Calculated properties

Q: What does MS0 give for Ni2PdTi (space group No. 123) (remark: doubtful: it includes the strain energy of another functional's geometry)?
A: The mixing energy relative to TiPd3 and TiNi3 in the Pm-3m structure is 32.60 meV/atom.